DFT results

Formula & Symmetry & System & Functional & Remark & Result \\
\hline
BeHgS$_2$ & Pna2$_1$, orthorhombic & vacant S site (Va$_{\mathrm{S}}$), Wyckoff site 4a, x = 0.11, y = 0.16, z = 0.6 & r2SCAN with HSE06 band edges & further charges may be stable & ZPL (h⁺ capture at q = -2) 2.39 eV; d$_{FC}$ (hole capture, initial charge state -2) 0.63 eV; mean phonon energy E$_{ph}$ for capture of a hole by the -2 charge state 27 meV; classical hole capture barrier from the configuration coordinate diagram (initial charge -2) 1.22 eV; peak emission energy E$_{em}$ for hole capture at charge -2 (if radiative) 1.76 eV; FWHM at room temperature of the luminescence from hole capture by a centre of charge -2 0.45 eV \\
Bi$_3$O$_7$Sb & P$\bar{1}$, triclinic & Sb-on-Bi antisite defect (Sb$_{\mathrm{Bi}}$), 2i site at (0.26, 0.5, 0.88) & r2SCAN with HSE06 band edges & further charges may be stable & ZPL energy for electron capture by the +2 charge state 2.03 eV; Franck–Condon shift for electron capture at charge +2 1.41 eV; mean energy of the phonons coupled to electron capture by a center of charge +2 45 meV; classical barrier for electron capture by multiphonon emission at a center of charge +2 0.07 eV \\
Al$_5$Bi$_3$O$_{12}$ & Ia$\bar{3}$d, cubic & Cr at the Al position (Cr$_{\mathrm{Al}}$), on the 24d position, fractional coordinates 0.38, 0, 0.25 & r2SCAN with HSE06 band edges & further charges may be stable & ZPL (h⁺ capture at q = 0) 2.53 eV; d$_{FC}$ (hole capture, initial charge state 0) 1.31 eV; mean phonon energy E$_{ph}$ for capture of a hole by the 0 charge state 67 meV; Huang–Rhys factor S (lower bound, hole capture, q = 0) 19.4; classical hole capture barrier from the configuration coordinate diagram (initial charge 0) 0.28 eV; peak emission energy E$_{em}$ for hole capture at charge 0 (if radiative) 1.22 eV \\
CrVO4-type InO$_4$V & - & N at the O position (N$_{\mathrm{O}}$), at (x, y, z) = (0.24, 0.98, 0.25), Wyckoff 8g & r2SCAN with HSE06 band edges & - & ZPL energy for electron capture by the 0 charge state 2.42 eV; Franck–Condon shift for electron capture at charge 0 0.83 eV; mean energy of the phonons coupled to electron capture by a center of charge 0 70 meV; lower limit on the Huang–Rhys factor for electron capture by a center of charge 0 11.8; classical barrier for electron capture by multiphonon emission at a center of charge 0 0.76 eV; vertical emission energy for radiative electron capture by the 0 state 1.59 eV \\